First-principles data

Task: estimate the DFT (r2SCAN) result for the (111) surface of Ra3Sn [#62].
Answer: specific surface energy 0.35 J/m^2

Q: What does hybrid DFT (HSE06) give for CdSnP14 [Pnma]?
A: The calculated energy gap including spin-orbit interaction is 2.02 eV.

Q: What does DFT (r2SCAN) give for lutetium(III) phosphate (LuPO4) [#180]?
A: The mass per unit volume is 5.45 g/cm3, the energy relative to competing phases is 67 meV/atom and the cohesive energy E_c is 6.34 eV/atom.
Experiment gives LuPO4 (I41/amd) a density of 6.53 g/cm³.

Task: estimate the r2SCAN+rVV10 result for CsAg3Hg2SnAs4Se12 [#5].
Answer: total magnetic moment per atom 0.00 μB/atom

Q: What does DFT (r2SCAN) give for beryllium aluminium oxide (BeAl2O4) [#148]?
A: The total magnetic moment per atom is 0.00 μB/atom.

Q: What does hybrid DFT (HSE06) give for InNbCl3 [#148]?
A: The calculated direct gap E_g^dir is 0.50 eV.

Q: What does DFT (r2SCAN) give for the (001) surface of Cu2CdSiTeSe3 [Cm] (remark: may be polar)?
A: The specific surface energy is 0.68 J/m^2.

Q: What does r2SCAN+U give for CsCuO [#73]?
A: The mass per unit volume is 4.84 g/cm3 and the energy relative to competing phases is 26 meV/atom.